Computed values

| formula | symmetry | theory | calculated band gap [eV] |
|---|---|---|---|
| trigonal Hg1 S2 Se1 Zn2 | P3m1 | DFT (PBEsol) | 0.53 |